Relaxed structures from a DFT study of the reaction Pb (adatom) + Sb (top layer) → Pb (top layer) + Sb (adatom) (incorporation of an adatom) on clean Si(001)-2×1, with its top layer of Sb

They can include metastable forms and reference structures, such as a clean host or a free molecule. Learned potentials proposed many of the starting structures, and made any amorphous part.

A slab (H32PbSb16Si96), relaxed in r2SCAN+rVV10 with the first 64 atoms held:
145
Lattice="15.3748 0 0 0 15.3748 0 0 0 25" pbc="T T F"
H 1.922 0.789 6
H 5.766 0.789 6
H 9.609 0.789 6
H 13.453 0.789 6
H 1.922 3.055 6
H 5.766 3.055 6
H 9.609 3.055 6
H 13.453 3.055 6
H 1.922 4.633 6
H 5.766 4.633 6
H 9.609 4.633 6
H 13.453 4.633 6
H 1.922 6.899 6
H 5.766 6.899 6
H 9.609 6.899 6
H 13.453 6.899 6
H 1.922 8.476 6
H 5.766 8.476 6
H 9.609 8.476 6
H 13.453 8.476 6
H 1.922 10.742 6
H 5.766 10.742 6
H 9.609 10.742 6
H 13.453 10.742 6
H 1.922 12.32 6
H 5.766 12.32 6
H 9.609 12.32 6
H 13.453 12.32 6
H 1.922 14.586 6
H 5.766 14.586 6
H 9.609 14.586 6
H 13.453 14.586 6
Si 1.922 1.922 6.968
Si 5.766 1.922 6.968
Si 9.609 1.922 6.968
Si 13.453 1.922 6.968
Si 1.922 5.766 6.968
Si 5.766 5.766 6.968
Si 9.609 5.766 6.968
Si 13.453 5.766 6.968
Si 1.922 9.609 6.968
Si 5.766 9.609 6.968
Si 9.609 9.609 6.968
Si 13.453 9.609 6.968
Si 1.922 13.453 6.968
Si 5.766 13.453 6.968
Si 9.609 13.453 6.968
Si 13.453 13.453 6.968
Si 0 1.922 8.327
Si 3.844 1.922 8.327
Si 7.687 1.922 8.327
Si 11.531 1.922 8.327
Si 0 5.766 8.327
Si 3.844 5.766 8.327
Si 7.687 5.766 8.327
Si 11.531 5.766 8.327
Si 0 9.609 8.327
Si 3.844 9.609 8.327
Si 7.687 9.609 8.327
Si 11.531 9.609 8.327
Si 0 13.453 8.327
Si 3.844 13.453 8.327
Si 7.687 13.453 8.327
Si 11.531 13.453 8.327
Si 3.865 0.004 9.675
Si 15.355 0.004 9.675
Si 3.872 3.844 9.685
Si 7.658 3.844 9.685
Si 11.561 3.844 9.685
Si 15.346 3.844 9.685
Si 3.861 7.681 9.671
Si 7.674 7.692 9.693
Si 11.544 7.692 9.693
Si 15.358 7.681 9.671
Si 3.869 11.532 9.682
Si 7.658 11.53 9.687
Si 11.561 11.53 9.687
Si 15.349 11.532 9.682
Si 7.673 15.371 9.693
Si 11.546 15.372 9.693
Si 1.922 3.842 10.97
Si 9.609 3.841 10.971
Si 1.922 7.69 10.971
Si 9.609 7.741 11.027
Si 1.922 11.532 10.971
Si 9.609 11.531 10.977
Si 9.61 15.338 11.023
Si 1.922 15.37 10.971
Si 5.758 0.013 11.089
Si 13.462 0.014 11.087
Si 5.766 3.84 11.118
Si 13.452 3.84 11.119
Si 5.753 7.669 11.079
Si 13.465 7.669 11.078
Si 5.76 11.533 11.111
Si 13.458 11.533 11.112
Si 1.922 1.919 12.289
Si 9.61 1.918 12.301
Si 1.921 5.766 12.288
Si 9.608 5.777 12.289
Si 1.921 9.611 12.295
Si 1.922 13.451 12.298
Si 9.609 9.678 12.391
Si 9.61 13.397 12.367
Si 5.763 1.916 12.512
Si 13.457 1.917 12.512
Si 5.755 5.768 12.506
Si 13.462 5.769 12.508
Si 5.735 9.573 12.46
Si 13.483 9.572 12.462
Si 5.755 13.483 12.481
Si 13.464 13.485 12.479
Si 0.111 1.917 13.745
Si 3.733 1.916 13.745
Si 0.113 5.768 13.747
Si 3.731 5.767 13.746
Si 7.792 5.75 13.734
Si 11.424 5.751 13.735
Si 0.103 9.613 13.738
Si 3.741 9.613 13.737
Si 0.099 13.45 13.737
Si 3.745 13.448 13.737
Si 7.792 1.912 13.75
Si 11.427 1.913 13.75
Si 7.7 9.64 13.756
Si 11.517 9.642 13.757
Si 7.736 13.436 13.764
Si 11.484 13.438 13.762
Sb 0.446 3.841 15.425
Sb 3.397 3.841 15.425
Sb 8.132 3.841 15.432
Sb 11.085 3.842 15.433
Sb 0.448 7.694 15.424
Sb 3.398 7.694 15.423
Sb 8.123 7.695 15.419
Sb 11.084 7.697 15.421
Sb 0.418 11.532 15.422
Sb 3.423 11.53 15.422
Sb 7.234 11.543 15.416
Sb 11.999 11.547 15.411
Sb 0.447 15.367 15.424
Sb 3.398 15.366 15.424
Sb 8.138 15.36 15.434
Sb 11.084 15.361 15.434
Pb 9.621 10.529 16.874

A slab (H32PbSb16Si96), relaxed in r2SCAN+rVV10 with the first 64 atoms held:
145
Lattice="15.3748 0 0 0 15.3748 0 0 0 25" pbc="T T F"
H 1.922 0.789 6
H 5.766 0.789 6
H 9.609 0.789 6
H 13.453 0.789 6
H 1.922 3.055 6
H 5.766 3.055 6
H 9.609 3.055 6
H 13.453 3.055 6
H 1.922 4.633 6
H 5.766 4.633 6
H 9.609 4.633 6
H 13.453 4.633 6
H 1.922 6.899 6
H 5.766 6.899 6
H 9.609 6.899 6
H 13.453 6.899 6
H 1.922 8.476 6
H 5.766 8.476 6
H 9.609 8.476 6
H 13.453 8.476 6
H 1.922 10.742 6
H 5.766 10.742 6
H 9.609 10.742 6
H 13.453 10.742 6
H 1.922 12.32 6
H 5.766 12.32 6
H 9.609 12.32 6
H 13.453 12.32 6
H 1.922 14.586 6
H 5.766 14.586 6
H 9.609 14.586 6
H 13.453 14.586 6
Si 1.922 1.922 6.968
Si 5.766 1.922 6.968
Si 9.609 1.922 6.968
Si 13.453 1.922 6.968
Si 1.922 5.766 6.968
Si 5.766 5.766 6.968
Si 9.609 5.766 6.968
Si 13.453 5.766 6.968
Si 1.922 9.609 6.968
Si 5.766 9.609 6.968
Si 9.609 9.609 6.968
Si 13.453 9.609 6.968
Si 1.922 13.453 6.968
Si 5.766 13.453 6.968
Si 9.609 13.453 6.968
Si 13.453 13.453 6.968
Si 0 1.922 8.327
Si 3.844 1.922 8.327
Si 7.687 1.922 8.327
Si 11.531 1.922 8.327
Si 0 5.766 8.327
Si 3.844 5.766 8.327
Si 7.687 5.766 8.327
Si 11.531 5.766 8.327
Si 0 9.609 8.327
Si 3.844 9.609 8.327
Si 7.687 9.609 8.327
Si 11.531 9.609 8.327
Si 0 13.453 8.327
Si 3.844 13.453 8.327
Si 7.687 13.453 8.327
Si 11.531 13.453 8.327
Si 3.861 0.006 9.671
Si 15.358 0.006 9.671
Si 3.872 3.844 9.685
Si 7.658 3.843 9.685
Si 11.561 3.844 9.685
Si 15.346 3.844 9.685
Si 3.864 7.683 9.675
Si 7.673 7.691 9.693
Si 11.545 7.691 9.693
Si 15.354 7.683 9.675
Si 3.87 11.53 9.682
Si 7.658 11.532 9.687
Si 11.561 11.532 9.687
Si 15.349 11.53 9.682
Si 7.674 15.37 9.693
Si 11.545 15.37 9.693
Si 1.922 3.845 10.97
Si 9.609 3.846 10.971
Si 1.921 7.692 10.97
Si 9.609 7.724 11.023
Si 1.922 11.53 10.972
Si 9.609 11.531 10.977
Si 9.609 15.321 11.027
Si 1.922 15.373 10.971
Si 5.754 0.018 11.078
Si 13.465 0.018 11.079
Si 5.766 3.847 11.119
Si 13.452 3.848 11.118
Si 5.757 7.674 11.087
Si 13.461 7.675 11.089
Si 5.761 11.529 11.112
Si 13.458 11.529 11.111
Si 1.922 1.922 12.288
Si 9.61 1.91 12.289
Si 1.922 5.769 12.289
Si 9.609 5.77 12.301
Si 1.921 9.611 12.298
Si 1.922 13.451 12.295
Si 9.609 9.665 12.367
Si 9.61 13.384 12.391
Si 5.756 1.918 12.507
Si 13.463 1.919 12.507
Si 5.762 5.771 12.512
Si 13.456 5.771 12.512
Si 5.754 9.578 12.479
Si 13.463 9.579 12.48
Si 5.736 13.49 12.462
Si 13.484 13.489 12.46
Si 0.113 1.92 13.746
Si 3.731 1.92 13.747
Si 7.794 1.936 13.735
Si 11.427 1.937 13.734
Si 0.111 5.771 13.745
Si 3.732 5.771 13.745
Si 11.426 5.776 13.75
Si 0.099 9.613 13.737
Si 3.744 9.612 13.737
Si 0.103 13.45 13.737
Si 3.741 13.45 13.738
Si 7.792 5.775 13.75
Si 7.735 9.624 13.762
Si 11.482 9.626 13.763
Si 7.701 13.421 13.757
Si 11.519 13.421 13.756
Sb 0.447 3.846 15.425
Sb 3.398 3.846 15.425
Sb 8.133 3.845 15.433
Sb 11.086 3.846 15.432
Sb 0.446 7.696 15.424
Sb 3.396 7.695 15.424
Sb 8.135 7.702 15.434
Sb 11.081 7.702 15.434
Sb 0.42 11.532 15.422
Sb 3.425 11.53 15.421
Sb 7.22 11.516 15.411
Sb 11.986 11.518 15.415
Sb 0.446 15.368 15.423
Sb 3.396 15.368 15.424
Sb 8.133 15.365 15.421
Sb 11.095 15.367 15.419
Pb 9.6 12.534 16.873

A slab (H32PbSb16Si96), relaxed in r2SCAN+rVV10 with the first 64 atoms held:
145
Lattice="15.3748 0 0 0 15.3748 0 0 0 25" pbc="T T F"
H 1.922 0.789 6
H 5.766 0.789 6
H 9.609 0.789 6
H 13.453 0.789 6
H 1.922 3.055 6
H 5.766 3.055 6
H 9.609 3.055 6
H 13.453 3.055 6
H 1.922 4.633 6
H 5.766 4.633 6
H 9.609 4.633 6
H 13.453 4.633 6
H 1.922 6.899 6
H 5.766 6.899 6
H 9.609 6.899 6
H 13.453 6.899 6
H 1.922 8.476 6
H 5.766 8.476 6
H 9.609 8.476 6
H 13.453 8.476 6
H 1.922 10.742 6
H 5.766 10.742 6
H 9.609 10.742 6
H 13.453 10.742 6
H 1.922 12.32 6
H 5.766 12.32 6
H 9.609 12.32 6
H 13.453 12.32 6
H 1.922 14.586 6
H 5.766 14.586 6
H 9.609 14.586 6
H 13.453 14.586 6
Si 1.922 1.922 6.968
Si 5.766 1.922 6.968
Si 9.609 1.922 6.968
Si 13.453 1.922 6.968
Si 1.922 5.766 6.968
Si 5.766 5.766 6.968
Si 9.609 5.766 6.968
Si 13.453 5.766 6.968
Si 1.922 9.609 6.968
Si 5.766 9.609 6.968
Si 9.609 9.609 6.968
Si 13.453 9.609 6.968
Si 1.922 13.453 6.968
Si 5.766 13.453 6.968
Si 9.609 13.453 6.968
Si 13.453 13.453 6.968
Si 0 1.922 8.327
Si 3.844 1.922 8.327
Si 7.687 1.922 8.327
Si 11.531 1.922 8.327
Si 0 5.766 8.327
Si 3.844 5.766 8.327
Si 7.687 5.766 8.327
Si 11.531 5.766 8.327
Si 0 9.609 8.327
Si 3.844 9.609 8.327
Si 7.687 9.609 8.327
Si 11.531 9.609 8.327
Si 0 13.453 8.327
Si 3.844 13.453 8.327
Si 7.687 13.453 8.327
Si 11.531 13.453 8.327
Si 3.873 -0.001 9.687
Si 7.658 -0.001 9.687
Si 11.558 0 9.685
Si 15.348 0 9.685
Si 3.852 3.839 9.675
Si 7.679 3.839 9.675
Si 11.545 3.847 9.694
Si 15.361 3.847 9.694
Si 3.873 7.686 9.682
Si 7.658 7.686 9.682
Si 11.556 7.688 9.685
Si 15.35 7.688 9.685
Si 3.857 11.537 9.671
Si 7.675 11.537 9.671
Si 11.546 11.527 9.691
Si 15.36 11.527 9.691
Si 1.923 0.001 10.974
Si 9.608 0.001 10.975
Si 5.765 3.799 11.047
Si 1.93 3.876 11.013
Si 9.601 3.877 11.013
Si 1.926 7.681 10.976
Si 9.605 7.682 10.976
Si 1.933 11.505 11.001
Si 9.598 11.506 11.002
Si 5.766 11.576 11.048
Si 5.766 0 11.123
Si 13.453 0.003 11.114
Si 13.453 3.834 11.1
Si 5.766 7.685 11.106
Si 13.453 7.685 11.107
Si 13.453 11.534 11.099
Si 1.924 1.927 12.297
Si 9.607 1.928 12.296
Si 1.958 9.57 12.337
Si 9.574 9.57 12.337
Si 1.924 13.447 12.296
Si 9.607 13.447 12.296
Si 5.765 5.69 12.415
Si 1.933 5.809 12.366
Si 9.599 5.809 12.366
Si 5.766 9.683 12.412
Si 5.766 1.925 12.508
Si 13.453 1.923 12.515
Si 13.453 5.747 12.484
Si 13.453 9.62 12.49
Si 5.766 13.448 12.509
Si 13.453 13.451 12.505
Si 0.109 1.927 13.748
Si 3.738 1.932 13.748
Si 7.793 1.932 13.748
Si 11.422 1.927 13.748
Si 3.834 5.772 13.743
Si 7.698 5.772 13.742
Si 0.096 9.59 13.741
Si 3.836 9.594 13.744
Si 7.696 9.594 13.744
Si 11.436 9.59 13.742
Si 0.104 13.463 13.742
Si 11.428 13.462 13.743
Si 0.061 5.773 13.765
Si 11.47 5.773 13.765
Si 3.737 13.442 13.751
Si 7.794 13.442 13.751
Sb 0.454 0.003 15.431
Sb 3.405 0 15.427
Sb 8.127 0 15.427
Sb 11.078 0.003 15.431
Sb 0.45 3.847 15.434
Sb 11.08 3.848 15.434
Sb 3.399 3.862 15.428
Sb 8.131 3.862 15.428
Sb 0.478 7.684 15.415
Sb 4.268 7.683 15.423
Sb 7.264 7.683 15.422
Sb 11.053 7.684 15.414
Sb 0.451 11.525 15.411
Sb 3.404 11.506 15.429
Sb 8.126 11.506 15.429
Sb 11.079 11.525 15.412
Pb 13.453 8.904 16.667

A slab (H32PbSb16Si96), relaxed in r2SCAN+rVV10 with the first 64 atoms held:
145
Lattice="15.3748 0 0 0 15.3748 0 0 0 25" pbc="T T F"
H 1.922 0.789 6
H 5.766 0.789 6
H 9.609 0.789 6
H 13.453 0.789 6
H 1.922 3.055 6
H 5.766 3.055 6
H 9.609 3.055 6
H 13.453 3.055 6
H 1.922 4.633 6
H 5.766 4.633 6
H 9.609 4.633 6
H 13.453 4.633 6
H 1.922 6.899 6
H 5.766 6.899 6
H 9.609 6.899 6
H 13.453 6.899 6
H 1.922 8.476 6
H 5.766 8.476 6
H 9.609 8.476 6
H 13.453 8.476 6
H 1.922 10.742 6
H 5.766 10.742 6
H 9.609 10.742 6
H 13.453 10.742 6
H 1.922 12.32 6
H 5.766 12.32 6
H 9.609 12.32 6
H 13.453 12.32 6
H 1.922 14.586 6
H 5.766 14.586 6
H 9.609 14.586 6
H 13.453 14.586 6
Si 1.922 1.922 6.968
Si 5.766 1.922 6.968
Si 9.609 1.922 6.968
Si 13.453 1.922 6.968
Si 1.922 5.766 6.968
Si 5.766 5.766 6.968
Si 9.609 5.766 6.968
Si 13.453 5.766 6.968
Si 1.922 9.609 6.968
Si 5.766 9.609 6.968
Si 9.609 9.609 6.968
Si 13.453 9.609 6.968
Si 1.922 13.453 6.968
Si 5.766 13.453 6.968
Si 9.609 13.453 6.968
Si 13.453 13.453 6.968
Si 0 1.922 8.327
Si 3.844 1.922 8.327
Si 7.687 1.922 8.327
Si 11.531 1.922 8.327
Si 0 5.766 8.327
Si 3.844 5.766 8.327
Si 7.687 5.766 8.327
Si 11.531 5.766 8.327
Si 0 9.609 8.327
Si 3.844 9.609 8.327
Si 7.687 9.609 8.327
Si 11.531 9.609 8.327
Si 0 13.453 8.327
Si 3.844 13.453 8.327
Si 7.687 13.453 8.327
Si 11.531 13.453 8.327
Si 3.867 0.002 9.689
Si 7.663 0.002 9.69
Si 11.554 0.001 9.688
Si 15.351 0.001 9.688
Si 3.875 3.84 9.68
Si 7.656 3.839 9.68
Si 11.549 3.841 9.678
Si 15.356 3.84 9.677
Si 3.873 7.692 9.68
Si 7.656 7.691 9.681
Si 11.549 7.691 9.677
Si 15.357 7.692 9.678
Si 3.871 11.529 9.689
Si 7.665 11.528 9.691
Si 11.555 11.53 9.688
Si 15.352 11.53 9.688
Si 1.919 0.012 10.991
Si 9.611 0.011 10.99
Si 1.929 3.842 10.971
Si 9.602 3.841 10.971
Si 1.929 7.688 10.969
Si 9.602 7.688 10.97
Si 1.921 11.522 10.989
Si 9.612 11.52 10.992
Si 5.765 0 11.115
Si 5.766 3.84 11.11
Si 13.453 3.832 11.082
Si 5.765 7.69 11.11
Si 13.453 7.699 11.081
Si 5.767 11.531 11.116
Si 13.454 11.538 11.112
Si 13.453 15.369 11.111
Si 1.921 1.941 12.325
Si 9.609 1.939 12.324
Si 1.952 5.765 12.279
Si 9.577 5.766 12.278
Si 1.923 9.593 12.321
Si 9.61 9.589 12.323
Si 1.924 13.453 12.299
Si 9.61 13.454 12.299
Si 13.451 5.766 12.432
Si 5.765 1.918 12.513
Si 13.453 1.918 12.498
Si 5.764 5.765 12.495
Si 5.766 9.611 12.514
Si 13.454 9.612 12.498
Si 5.767 13.452 12.513
Si 13.453 13.454 12.519
Si 0.086 5.767 13.665
Si 11.441 5.764 13.663
Si 0.08 1.918 13.762
Si 3.749 1.941 13.77
Si 7.783 1.941 13.77
Si 11.448 1.917 13.761
Si 3.757 5.763 13.754
Si 7.771 5.764 13.753
Si 0.085 9.614 13.758
Si 3.747 9.589 13.768
Si 7.784 9.588 13.769
Si 11.449 9.612 13.761
Si 0.11 13.453 13.752
Si 3.738 13.451 13.75
Si 7.795 13.452 13.75
Si 11.422 13.454 13.752
Sb 0.451 -0.001 15.445
Sb 3.402 0.002 15.433
Sb 8.129 0.002 15.434
Sb 11.082 -0.001 15.444
Sb 0.37 3.908 15.384
Sb 11.153 3.905 15.384
Sb 0.385 7.628 15.385
Sb 11.161 7.623 15.385
Sb 0.453 11.531 15.442
Sb 3.404 11.526 15.434
Sb 8.131 11.527 15.433
Sb 11.081 11.53 15.441
Sb 3.475 3.861 15.459
Sb 8.06 3.863 15.459
Sb 3.461 7.667 15.458
Sb 8.068 7.666 15.458
Pb 13.46 5.749 16.781

A slab (H32PbSb16Si96), relaxed in r2SCAN+rVV10 with the first 64 atoms held:
145
Lattice="15.3748 0 0 0 15.3748 0 0 0 25" pbc="T T F"
H 1.922 0.789 6
H 5.766 0.789 6
H 9.609 0.789 6
H 13.453 0.789 6
H 1.922 3.055 6
H 5.766 3.055 6
H 9.609 3.055 6
H 13.453 3.055 6
H 1.922 4.633 6
H 5.766 4.633 6
H 9.609 4.633 6
H 13.453 4.633 6
H 1.922 6.899 6
H 5.766 6.899 6
H 9.609 6.899 6
H 13.453 6.899 6
H 1.922 8.476 6
H 5.766 8.476 6
H 9.609 8.476 6
H 13.453 8.476 6
H 1.922 10.742 6
H 5.766 10.742 6
H 9.609 10.742 6
H 13.453 10.742 6
H 1.922 12.32 6
H 5.766 12.32 6
H 9.609 12.32 6
H 13.453 12.32 6
H 1.922 14.586 6
H 5.766 14.586 6
H 9.609 14.586 6
H 13.453 14.586 6
Si 1.922 1.922 6.968
Si 5.766 1.922 6.968
Si 9.609 1.922 6.968
Si 13.453 1.922 6.968
Si 1.922 5.766 6.968
Si 5.766 5.766 6.968
Si 9.609 5.766 6.968
Si 13.453 5.766 6.968
Si 1.922 9.609 6.968
Si 5.766 9.609 6.968
Si 9.609 9.609 6.968
Si 13.453 9.609 6.968
Si 1.922 13.453 6.968
Si 5.766 13.453 6.968
Si 9.609 13.453 6.968
Si 13.453 13.453 6.968
Si 0 1.922 8.327
Si 3.844 1.922 8.327
Si 7.687 1.922 8.327
Si 11.531 1.922 8.327
Si 0 5.766 8.327
Si 3.844 5.766 8.327
Si 7.687 5.766 8.327
Si 11.531 5.766 8.327
Si 0 9.609 8.327
Si 3.844 9.609 8.327
Si 7.687 9.609 8.327
Si 11.531 9.609 8.327
Si 0 13.453 8.327
Si 3.844 13.453 8.327
Si 7.687 13.453 8.327
Si 11.531 13.453 8.327
Si 3.871 0 9.684
Si 7.66 0 9.684
Si 11.561 -0.001 9.687
Si 15.345 -0.001 9.687
Si 3.857 3.847 9.694
Si 7.673 3.847 9.694
Si 11.539 3.84 9.675
Si 15.366 3.84 9.676
Si 3.869 7.688 9.685
Si 7.663 7.688 9.685
Si 11.56 7.686 9.682
Si 15.346 7.686 9.682
Si 3.859 11.527 9.691
Si 7.672 11.527 9.691
Si 11.544 11.537 9.671
Si 15.362 11.537 9.671
Si 1.921 0.001 10.974
Si 9.61 0.001 10.974
Si 13.452 3.799 11.047
Si 1.914 3.877 11.013
Si 9.617 3.877 11.014
Si 1.918 7.682 10.976
Si 9.613 7.682 10.976
Si 1.911 11.505 11.001
Si 9.621 11.505 11.001
Si 13.453 11.576 11.048
Si 5.766 0.002 11.114
Si 13.453 0 11.122
Si 5.765 3.834 11.1
Si 5.766 7.685 11.107
Si 13.453 7.685 11.106
Si 5.766 11.534 11.1
Si 1.919 1.927 12.296
Si 9.612 1.927 12.296
Si 1.887 9.569 12.337
Si 9.645 9.57 12.337
Si 1.92 13.447 12.296
Si 9.612 13.447 12.295
Si 13.452 5.69 12.415
Si 1.911 5.81 12.366
Si 9.619 5.81 12.367
Si 13.453 9.683 12.412
Si 5.765 1.923 12.515
Si 13.453 1.925 12.508
Si 5.766 5.746 12.484
Si 5.766 9.619 12.49
Si 13.453 13.448 12.509
Si 5.766 13.451 12.505
Si 0.106 1.932 13.748
Si 3.734 1.927 13.747
Si 7.797 1.927 13.747
Si 11.425 1.932 13.748
Si 0.01 5.773 13.742
Si 11.521 5.773 13.743
Si 0.008 9.594 13.744
Si 3.748 9.589 13.742
Si 7.784 9.589 13.742
Si 11.523 9.595 13.743
Si 3.74 13.461 13.743
Si 7.791 13.462 13.742
Si 3.783 5.772 13.764
Si 7.748 5.772 13.766
Si 0.107 13.442 13.75
Si 11.424 13.442 13.75
Sb 0.439 0 15.427
Sb 3.39 0.003 15.431
Sb 8.14 0.003 15.431
Sb 11.092 0 15.427
Sb 3.393 3.846 15.434
Sb 8.138 3.846 15.434
Sb 0.445 3.862 15.428
Sb 11.087 3.862 15.428
Sb 3.369 7.682 15.415
Sb 8.159 7.683 15.416
Sb 11.957 7.683 15.422
Sb 14.949 7.683 15.422
Sb 0.439 11.506 15.429
Sb 3.392 11.524 15.411
Sb 8.14 11.525 15.41
Sb 11.092 11.506 15.429
Pb 5.763 8.917 16.666

A slab (H32PbSb16Si96), relaxed in r2SCAN+rVV10 with the first 64 atoms held:
145
Lattice="15.3748 0 0 0 15.3748 0 0 0 25" pbc="T T F"
H 1.922 0.789 6
H 5.766 0.789 6
H 9.609 0.789 6
H 13.453 0.789 6
H 1.922 3.055 6
H 5.766 3.055 6
H 9.609 3.055 6
H 13.453 3.055 6
H 1.922 4.633 6
H 5.766 4.633 6
H 9.609 4.633 6
H 13.453 4.633 6
H 1.922 6.899 6
H 5.766 6.899 6
H 9.609 6.899 6
H 13.453 6.899 6
H 1.922 8.476 6
H 5.766 8.476 6
H 9.609 8.476 6
H 13.453 8.476 6
H 1.922 10.742 6
H 5.766 10.742 6
H 9.609 10.742 6
H 13.453 10.742 6
H 1.922 12.32 6
H 5.766 12.32 6
H 9.609 12.32 6
H 13.453 12.32 6
H 1.922 14.586 6
H 5.766 14.586 6
H 9.609 14.586 6
H 13.453 14.586 6
Si 1.922 1.922 6.968
Si 5.766 1.922 6.968
Si 9.609 1.922 6.968
Si 13.453 1.922 6.968
Si 1.922 5.766 6.968
Si 5.766 5.766 6.968
Si 9.609 5.766 6.968
Si 13.453 5.766 6.968
Si 1.922 9.609 6.968
Si 5.766 9.609 6.968
Si 9.609 9.609 6.968
Si 13.453 9.609 6.968
Si 1.922 13.453 6.968
Si 5.766 13.453 6.968
Si 9.609 13.453 6.968
Si 13.453 13.453 6.968
Si 0 1.922 8.327
Si 3.844 1.922 8.327
Si 7.687 1.922 8.327
Si 11.531 1.922 8.327
Si 0 5.766 8.327
Si 3.844 5.766 8.327
Si 7.687 5.766 8.327
Si 11.531 5.766 8.327
Si 0 9.609 8.327
Si 3.844 9.609 8.327
Si 7.687 9.609 8.327
Si 11.531 9.609 8.327
Si 0 13.453 8.327
Si 3.844 13.453 8.327
Si 7.687 13.453 8.327
Si 11.531 13.453 8.327
Si 3.872 0 9.685
Si 7.658 0 9.685
Si 11.561 0 9.685
Si 15.346 0 9.685
Si 3.864 3.839 9.675
Si 7.673 3.847 9.693
Si 11.545 3.847 9.693
Si 15.354 3.839 9.675
Si 3.87 7.687 9.682
Si 7.658 7.688 9.687
Si 11.561 7.688 9.687
Si 15.349 7.687 9.682
Si 3.861 11.537 9.671
Si 7.674 11.526 9.693
Si 11.545 11.526 9.693
Si 15.358 11.537 9.671
Si 1.922 0.002 10.97
Si 9.609 0.003 10.971
Si 1.921 3.848 10.971
Si 9.609 3.88 11.023
Si 1.922 7.687 10.971
Si 9.609 7.688 10.976
Si 1.922 11.529 10.971
Si 9.609 11.477 11.027
Si 5.766 0.004 11.119
Si 13.452 0.004 11.119
Si 5.757 3.831 11.088
Si 13.461 3.831 11.088
Si 5.761 7.685 11.111
Si 13.458 7.685 11.111
Si 5.754 11.549 11.078
Si 13.465 11.549 11.079
Si 1.922 1.925 12.289
Si 9.609 1.926 12.301
Si 1.922 5.768 12.298
Si 1.922 9.608 12.295
Si 9.61 13.441 12.289
Si 1.922 13.453 12.288
Si 9.609 5.821 12.366
Si 9.61 9.54 12.391
Si 5.762 1.927 12.512
Si 13.456 1.927 12.512
Si 5.755 5.734 12.479
Si 13.464 5.735 12.48
Si 5.735 9.646 12.461
Si 13.483 9.645 12.461
Si 5.755 13.449 12.507
Si 13.463 13.45 12.507
Si 0.111 1.928 13.745
Si 3.733 1.927 13.745
Si 7.792 1.932 13.75
Si 11.426 1.931 13.75
Si 0.099 5.77 13.737
Si 3.745 5.769 13.737
Si 0.103 9.605 13.737
Si 3.741 9.605 13.738
Si 0.113 13.451 13.746
Si 3.731 13.451 13.746
Si 7.793 13.468 13.735
Si 11.426 13.467 13.734
Si 7.735 5.781 13.762
Si 11.483 5.781 13.762
Si 7.701 9.578 13.757
Si 11.518 9.577 13.757
Sb 0.446 0.002 15.425
Sb 3.397 0.002 15.425
Sb 8.132 0.002 15.432
Sb 11.086 0.002 15.432
Sb 0.446 3.852 15.424
Sb 3.397 3.852 15.424
Sb 8.136 3.858 15.434
Sb 11.082 3.858 15.434
Sb 0.419 7.688 15.422
Sb 3.425 7.687 15.422
Sb 7.226 7.673 15.412
Sb 11.989 7.672 15.414
Sb 0.447 11.524 15.423
Sb 3.397 11.524 15.424
Sb 8.13 11.523 15.42
Sb 11.092 11.523 15.42
Pb 9.607 8.692 16.872
